compound & space group & system & lab value & theory & remark & IP [eV] \\
\hline
rucklidgeite (PbBi2Te4) & R-3m & sheet, 1 layer & - & vdW-DF-cx & - & 5.50 \\
2H-GaAs & - & (10$\bar{1}$0) facet, 6.9 Å film & GaAs (F-43m): ionisation energy 5.4 eV (clean surface prepared in UHV, approximate) & PBE+D3(BJ) & - & 4.96 \\
CaMgH$_{4}$ & P2$_{1}$/m & (001) facet, 12.0 Å film & - & GGA-PBE & - & 4.93 \\
α-quartz SiO$_{2}$ & - & (0001) facet, 12.7 Å film & SiO2 (amorphous): ionisation energy 9.4 eV & HSE06@PBE & - & 9.74 \\
HgTe & - & (110) film, about 7 Å thick, with S for the outermost Te & - & PBEsol+D3(BJ) & - & 5.62 \\
Hg$_{2}$Zn$_{3}$S$_{5}$ & R3m & (11$\bar{2}$0) facet, 5.9 Å film & - & HSEsol & - & 6.58 \\
half-Heusler ZrCoBi & - & (110) facet, 4.3 Å film & - & GGA-PBEsol & - & 3.96 \\
KAlF$_{4}$ & I$\bar{4}$m2 & (100) facet, 14.6 Å film & - & GGA-PBE & - & 8.91 \\
MgZnO2 & P3m1 & (11-20) surface, 6.6 Å film & - & LDA & - & 6.13 \\
SrCaTi$_{2}$O$_{6}$ & I$\bar{4}$2m & (100) facet, 5.5 Å film & - & GGA-PBEsol & - & 5.35 \\
Ge$_{3}$H & - & freestanding sheet, with Cl for the outermost H & - & r²SCAN & - & 6.09 \\
FePdSi$_{2}$ & P2$_{1}$ & (001) facet, 4.7 Å film & - & LDA & doubtful & 5.01 \\